First-principles data

At the r2SCAN meta-GGA level, the (11-20) surface of IrSb (P63/mmc) shows a work function of 5.0 eV.
At the r2SCAN meta-GGA level, the (001) facet of TaMo2Sb (P4/nmm, No. 129) shows a work function of 4.8 eV.
At the r2SCAN+rVV10 level, the (110) surface of BaTiSb2 (I-42d) shows a work function of 3.6 eV.
According to r2SCAN meta-GGA, the (110) facet of Zr3AlGe2Si3 (Cmcm, No. 63) has a work function of 4.1 eV.
According to r2SCAN meta-GGA, the (201) facet of V5Mn2Ru (P4/mmm, No. 123) has a work function of 4.1 eV.
According to r2SCAN meta-GGA, the (211) facet of Heusler Pd2ZrAl (Fm-3m, No. 225) has a work function of 3.9 eV.
According to r2SCAN meta-GGA, the (111) facet of Sc2Os (Fd-3m, No. 227) has a work function of 2.8 eV.
At the r2SCAN meta-GGA level, the (201) facet of HfNi4As2 (P42/mnm, No. 136) (without spin polarization) shows a work function of 4.5 eV.
At the r2SCAN meta-GGA level, the (114) surface of Sr4Mg3 (I4/mmm) shows a work function of 2.6 eV.
According to r2SCAN meta-GGA, the (0001) facet of Ti2Ge2Nb2N3 (P-3m1, No. 164) has a work function of 5.5 eV.
According to r2SCAN meta-GGA, the (101) surface of ScNiRh2B (P4/mmm) (no spin) has a work function of 4.1 eV.
According to GGA-PBEsol, the (0001) facet of Zr11N12 (P-3m1, No. 164) has a work function of 5.9 eV.